TeS [P212121], neutral S-on-Te antisite (site 2 of 2), 32-atom cell, S-rich
functional: LDA
remark: doubtful: it includes the strain energy of another functional's geometry
formation enthalpy: -0.06 eV

rhombohedral Sr₃Ni₃Ga₄ [#160], neutral oxygen at an interstitial site, relative to the pure elements, supercell of 30 atoms
functional: HSE06
remark: doubtful: it includes the strain energy of another functional's geometry
formation enthalpy: -3.41 eV

tetragonal Nb₃W₄Mo [#123], neutral antisite tungsten on the niobium sublattice (site 1 of 2), relative to the pure elements, supercell of 32 atoms
functional: HSE06
remark: doubtful: it includes the strain energy of another functional's geometry
formation enthalpy: -0.07 eV

monoclinic CaRuBi₂O₈ [#10], neutral oxygen-site vacancy (site 1 of 3), relative to the pure elements, supercell of 24 atoms
functional: HSE06
remark: doubtful: it includes the strain energy of another functional's geometry
formation enthalpy: 0.42 eV

hexagonal HfCu₂Al [#194], neutral copper self-interstitial, relative to the pure elements, supercell of 32 atoms
functional: AM05
remark: doubtful: it includes the strain energy of another functional's geometry
formation enthalpy: 0.05 eV

In2GaAl4P7 [Imm2], neutral Al-on-In antisite, 28-atom cell, from the pure elements
functional: vdW-DF-C09
remark: doubtful: it includes the strain energy of another functional's geometry
formation enthalpy: -0.96 eV

monoclinic Hf₂Pt₂Se₅Te₃ [#6], neutral tellurium-site vacancy (site 3 of 3), relative to the pure elements, supercell of 24 atoms
functional: PBEsol
remark: doubtful: it includes the strain energy of another functional's geometry
formation enthalpy: 1.60 eV

YCu3Al2 [P6/mmm], neutral Al vacancy, 54-atom cell, from the pure elements
functional: HSE06
remark: doubtful: it includes the strain energy of another functional's geometry
formation enthalpy: 1.70 eV